Simulation summary

cubic Co₇Hf₄Ge₆ [Im-3m]
functional: HSEsol
electronic DOS in a window of about ±0.4 eV centered on the Fermi energy: 0.403 states/eV per atom

orthorhombic La₂SSe₂ [Cmcm]
functional: r2SCAN
median of the energy distribution of optical transitions: 5.243 eV

tetragonal Ag₂ScY₃ [P4/mmm], (101)-oriented surface, 6.8 Å film
functional: LDA
remark: doubtful: it includes the strain energy of another functional's geometry
surface formation energy: 1.45 J/m²

Hf4Te5S3 [Cm]
functional: rVV10
mixing energy relative to HfS₂ and HfTe₂ in the P-3m1 structure: 23.21 meV atom⁻¹